Computed values

* bare Ir(111), band of the Ta-Cl stretch of Cl bonded to Ta (one mode per cell) at the reacting site after the step TaCl5 → TaCl4* + Cl*, 1.0 nm² cell: PBEsol (remark: the product may have lower forms) average length of the stretching bonds 2.289 Å
* MgCl2(10-14), reaction Mg(CNCH3)2* + 2 Cl* → Mg vacancy + MgCl2(CNCH3)2(g) at a top Mg atom (originally bonded to 5 Cl), 1.56 nm² cell: RPBE//r2SCAN+rVV10 (remark: not checked against measurements; a state may be metastable) energy to desorb the etch product 0.84 eV
* zircon (ZrSiO4), P_Si-Va_O pair, charge 0, spin 1/2, about Cs symmetry, nucleus: Zr with 7 O at 2.15 to 2.29 Å, with the most spin: DD-PBE0 on HSE06 geometries (remark: hardly checked against measurements for such a metal; the orbital term is left out, and may be large; the isotropic part lacks core polarization) axial hyperfine parameter b of ⁹¹Zr (defined by A∥ = a + 2b) -15.9 MHz
* amorphous In-Ga-Zn oxide (In:Ga:Zn = 1:2:1), hydroxyl's O at interstitial H (charge +1): r2SCAN with a full core hole (remark: such values missed their lab check; a learned potential made the glass; some sites include a lasting rearrangement of the glass) O K-edge XAS onset shift vs. the same atom without the defect (mean of the 3 sites with 2 In and 1 Zn nearest neighbors) 1.95 eV, O K-edge XAS onset shift vs. the same atom without the defect (mean of the 5 sites with 1 In and 1 Ga nearest neighbors) 1.97 eV, ΔE_onset(O K-edge), defect minus pristine at the same atom, mean of 3 sites bonded to 1 In, 1 Ga and 1 Zn 1.85 eV, defect-induced shift of the O K-edge XANES centroid for the same atom (mean of 32 sites) 0.89 eV, O K-edge absorption centroid shift relative to the same atom without the defect, minimum over 32 sites 0.42 eV, shift of the intensity-weighted mean energy of the oxygen K-edge absorption from the same atom's defect-free value, maximum over 32 sites 1.59 eV
* In-Ga-Zn oxide (amorphous, 5:1:3 metal atomic ratio), Zn atom (bonded to 4 O; 3.49 Å from the defect) at an O vacancy with one H 2.5 Å away (charge -1; as H on metal; the missing O was bonded to 2 In, 1 Ga and 1 Zn; the metals nearest to the vacant site are In at 1.8 Å, In at 1.9 Å, In at 2.7 Å, In at 3.3 Å and Ga at 3.6 Å): r²SCAN (remark: not checked against measurements; a learned potential made the glass; it may ionize in a larger cell; metals trap two of the electrons, and in HSE06 such forms are almost never as stable as charge +1; without the cell's charged background, about 0.2 eV higher per unit of positive charge; with the core hole its sign may differ) initial-state Zn 1s core-level binding energy shift relative to the Zn average in the defect-free film 0.17 eV, initial-state zinc 1s core-electron binding energy minus that of the same atom without the defect -0.01 eV
* O interstitial in 5:1:6 (In:Ga:Zn) amorphous In-Ga-Zn oxide, per-site values, averaged: r²SCAN (remark: a learned potential made the glass; not checked against measurements; it may sooner change its charge at most sites; a lower hop is often missed) lowest single-hop barrier (charge 0, the O-O bond passes to another pair of O) 1.07 eV
* HCHO(ads) → CH2(ads) + O(ads) on Me-amd-precovered (3.1 nm⁻²) Ru(0001), 1.59 nm² cell, Me-amd: N,N'-dimethylacetamidinate: harmonic transition-state theory on r2SCAN+rVV10//rev-vdW-DF2 (remark: the same calculation in rev-vdW-DF2 missed its lab check on clean surfaces' barriers) 200 °C forward rate constant, log10(k/s⁻¹) 3.1, 300 °C forward rate constant, log10(k/s⁻¹) 4.8, 400 °C forward rate constant, log10(k/s⁻¹) 6.1, log₁₀(k_−1/s⁻¹), reverse step, per site with θ = 1 for each reacting adsorbate, T = 300 °C -5.8
* SiF3N(CH3)2 adsorbed on Si-terminated Mo5Si3(110): rev-vdW-DF2 ΔE_ZPE upon adsorption 0.01 eV, adsorbate net charge from Bader charge analysis -0.07 e, ΔWF on adsorption, 1.01 nm² per adsorbate -0.04 eV, highest harmonic wavenumber of the adsorbate 3019 cm^-1
* Si0.5Ge0.5(100) with OH on the Si atom and H on the Ge atom of every dimer, alternating sides along the row, band of the bend of GeH bonded to three Si (2 modes per cell) at the reacting site after the step O-H* + MoO2Cl2 → O-MoO2Cl* + HCl, supercell cross-section 1.2 nm²: PBEsol (remark: not checked against measurements; one random arrangement of the alloy; the product may have lower forms) IIR per cell (E ⊥ surface) 0.3 km/mol
* hydroxylated β-Ga2O3(010), with 5.8 terminal OH and 5.8 bridging OH per nm², C atom (in C3H9Si; bonded to 3 H and Si; one of 3 alike) of reacted SiMe3Cl (split into C3H9Si (on O) and Cl (on Ga)), coverage 0.73 per nm²: PBEsol ΔSCF on r2SCAN+rVV10 geometries (remark: not checked against measurements; other products may be lower) ΔBE(C 1s) vs. C bonded to 3 H and 1 Si in Me3SiCl(g) -0.82 eV
* Si(100)-(2×1), with one Cl on each dimer atom, etch step (*Si)2(*SiCl)SiCl + Cl(g) → (*Si)2SiCl2 + *SiCl• (Cl• breaking the Si-Si dimer bond; biaxially strained by -2%), 1.14 nm² cell: HSE06-D3(BJ)//r2SCAN+rVV10 with a ωB97M-V cluster correction (remark: r2SCAN+rVV10 missed its lab check on barriers; a barrierless path may exist; semilocal DFT tends to lower or remove radicals' barriers; the saddle may be that of another motion) backward reaction barrier 1.29 eV
* the second transition state in the aqueous cleavage of the Hf-N bond of HfF3-NH2 (a cluster model of the oxidised surface of a nitride of Hf) by HF with H3O⁺, 3 further explicit waters, etchant at 1 mol/L, its parts already together, a path on which the metal first binds the new group; at this point: Hf-N breaks and 2 H transfers: B3LYP-D4/C-PCM Hf–N distance to the leaving group 3.053 Å, magnitude of the unstable-mode frequency 161 cm^-1
* amorphous Ga-Zn oxide (Ga:Zn = 1:1), O atom (bonded to 1 Ga and 2 Zn; 2.93 Å from the defect) at an O vacancy holding one H (charge +1; as H on metal; the missing O was bonded to 1 Ga and 2 Zn; nearest metals Zn at 2.0 Å, Ga at 2.1 Å, Zn at 2.3 Å, Ga at 2.9 Å and Ga at 3.2 Å): r²SCAN (remark: not checked against measurements; a learned potential made the glass; without the cell's charged background, about 0.2 eV higher per unit of positive charge; with the core hole its sign may differ) initial-state O 1s core-level binding energy shift relative to the O average in the defect-free film 0.12 eV, initial-state oxygen 1s core-electron binding energy minus that of the same atom without the defect 0.27 eV
* bare cubic TaN(100), distorted, C atom (bonded to 2 H, C and Al, and to Ta of the surface; one of 2 alike) of intact adsorbed AlEt3, coverage 0.65 per nm²: r2SCAN+rVV10 (remark: the thin slab distorts; the surface is metastable, as it has a lower form) bond distance R(C–H) 1.10 Å, bonded C–C distance 1.53 Å, bond distance R(C–Al) 2.07 Å, adsorbate–substrate bond distance d(C–Ta) 2.58 Å, height above the topmost non-hydrogen atom of the adsorbate-free surface 1.9 Å
* monoclinic zirconium(IV) oxide, Mn_Zr center, μ_tot(q = +2) = 1 μB, μ_tot(q = +1) = 2 μB: DD-r2SCAN (remark: the spin is unsure; may be a broken-symmetry spin state; the host also self-traps holes; such barriers missed their lab check, and real ones can be far lower) classical hole-capture energy barrier from the crossing of the configuration-coordinate curves, initial charge +1 0.00 eV, Marcus hole-capture barrier, q = +1 0.00 eV
* In-Ga-Zn oxide (amorphous, 3:2:1 metal atomic ratio), O atom (bonded to 2 In and 1 Ga; 3.37 Å from the defect) at an O vacancy (charge 0; the missing O was bonded to 1 In, 1 Ga and 2 Zn; nearest metals In at 1.7 Å, Zn at 1.9 Å, Zn at 2.2 Å, Ga at 2.6 Å and In at 3.6 Å): HSE06 on r2SCAN geometries (remark: such values missed their lab check; a learned potential made the glass; includes a lasting rearrangement of the glass) ¹⁷O QCC (C_Q) 3.47 MHz
* amorphous HfO2 surface at a coverage of 6.7 F atoms per nm², O atom (bonded to Mo, and to Hf of the surface; one of 2 alike) of intact adsorbed MoO2Cl2, adsorption density 0.84 nm⁻²: r2SCAN+rVV10 (remark: one small patch, and a learned potential made the glass; the surface is metastable, as it has a lower form; at best metastable, as a reacted form is lower) bond distance R(O–Mo) 1.71 Å, adsorbate–substrate bond distance d(O–Hf) 2.28 Å, height above the topmost non-hydrogen atom of the adsorbate-free surface -0.6 Å
* (01-12) face of α-AlF3 after addition of one AlF3 formula unit, reaction Al* + F* + Hacnac(g) → Al(acnac)* + HF(g) (acnac = 4-iminopent-2-en-2-olate) at the added Al atom (originally bonded to 5 F), 1.92 nm^2 surface supercell: RPBE//r2SCAN+rVV10 (remark: not checked against measurements; a state may be metastable) reaction energy of the ligand's uptake 0.30 eV
* BiSbTe3 in P2/m, Pt_Bi center, ordered phase of the alloy: r2SCAN+rVV10 nearest-neighbour Pt–Te distance, charge state +1 2.74 Å, platinum displacement from the lattice site in the +1 charge state 0.31 Å, nearest-neighbour Pt–Te distance, charge state 0 2.72 Å, platinum displacement from the lattice site in the 0 charge state 0.27 Å, nearest-neighbour Pt–Te distance, charge state -1 2.69 Å, platinum displacement from the lattice site in the -1 charge state 0.21 Å
* wurtzite ZnO(10-10) hydroxylated to 3.0 terminal and 3.0 bridging OH plus 3.0 adsorbed H2O per nm², N atom (in C8H25HfN4; bonded to H, 2 C and Hf; donating an H bond to O) of reacted Hf(NMe2)4 (turned into C8H25HfN4 (with H from the slab, on O)), adsorption density 0.75 nm⁻²: r2SCAN ΔSCF on r2SCAN+rVV10 geometries (remark: its lab check passed, but had no case like this; other products may be lower) N 1s BE (vs. E_vac of the adsorbate-free surface, one-point calibration to experiment) 404.11 eV
* In-Ga-Zn oxide (amorphous, 3:1:1 metal atomic ratio), O atom (bonded to 3 In and 1 Ga at 2.03 to 2.26 Å), sample 6, generated by quenching, no defect introduced: LAK on r2SCAN geometries (remark: such values missed their lab check; a learned potential made the glass) ¹⁷O QCC (C_Q) -1.14 MHz
* zinc-blende CdTe in F-43m, vacancy of Cd next to a vacancy of Te, charge 0, atom: Cd with 4 Te at 2.79 to 2.87 Å, 4.5 Å from the defect: PBEsol ΔSCF on r2SCAN geometries (remark: such values missed their lab check, which had only other elements) ΔBE(Cd 3d) vs. defect-free bulk -0.22 eV
* titanium(IV) oxide in I41/amd, (101) face, anatase structure, 17.6 Å slab, relaxed in the 1×1 cell, cut between atomic planes 1.18 Å apart, with O outermost on both sides, for the O atom 0.64 Å below the outermost atom: r²SCAN (remark: may depend on the slab's thickness) out-of-plane displacement Δz from the bulk site (positive outward) 0.21 Å, lateral atomic relaxation from the bulk-truncated position 0.14 Å, Bader effective charge Q -1.22 e, shortest oxygen-titanium distance 1.971 Å
* reaction Al(hfac)I2* → AlI2* + hfac* on Al/Cu-terminated θ-CuAl2(101), hfac: hexafluoroacetylacetonate: harmonic transition-state theory on optB88-vdW//rev-vdW-DF2 (remark: the same calculation in rev-vdW-DF2 missed its lab check on barriers; the surface itself rearranges; DFT didn't follow the whole path) log₁₀(k_−1/s⁻¹), reverse step, per site with θ = 1 for each reacting adsorbate, T = 300 °C 10.3